{"formula": "monoclinic (P21/c) HfO2 with Sr on 3.12% of the cation sites and compensating vacancies on 1.56% of the O sites", "case": "clamped to the polar phase's (001) plane at -1% biaxial strain, in its own lowest orientation, one quasi-random Hf31SrO63 cell", "xc": "r²SCAN+rVV10", "effective coordination number of Sr": 5.5, "mean bond length of Sr [Å]": 2.384, "effective coordination number of Hf": 6.6, "mean bond length of Hf [Å]": 2.114, "effective coordination number of O": 3.4, "mean bond length of O [Å]": 2.116}
{"formula": "perovskite cell of 4 SrTiO3 units with 3 of its strontium atoms replaced by barium", "case": "lowest arrangement found, (110) film at 0% biaxial strain, space group Pm", "xc": "r²SCAN+rVV10", "remark": "not checked against measurements; for one orientation of the dopants", "effective coordination number of Sr": 11.7, "largest displacement of Sr from its ideal site [Å]": 0.13, "mean bond length of Ti [Å]": 1.955, "shortest bond of Ti [Å]": 1.872, "effective coordination number of Ti": 5.4, "largest displacement of Ti from its ideal site [Å]": 0.17}
{"formula": "P42/nmc tetragonal ZrO2, Sr on 3.12% of cation sites, compensating O vacancies on 1.56% of O sites", "case": "-3% biaxial strain relative to the polar phase's (001) plane, lowest-energy orientation for this phase, one Zr31SrO63 SQS cell", "xc": "r²SCAN+rVV10", "effective coordination number of Sr": 6.8, "mean bond length of Sr [Å]": 2.411, "effective coordination number of Zr": 6.5, "mean bond length of Zr [Å]": 2.134, "effective coordination number of O": 3.3, "mean bond length of O [Å]": 2.137}
{"formula": "ZrO2 (monoclinic, P21/c) with an overall Sr cation-site occupancy of 6.25%, a compensating O-site vacancy fraction of 3.12% and dopants filling in sequence consecutive cation planes parallel to the polar phase's ac plane", "case": "supercell of Zr30Sr2O62, σ_ij = 0 for all components", "xc": "r²SCAN+rVV10", "effective coordination number of Sr": 5.9, "mean bond length of Sr [Å]": 2.430, "effective coordination number of Zr": 6.5, "mean bond length of Zr [Å]": 2.136, "effective coordination number of O": 3.3, "mean bond length of O [Å]": 2.141}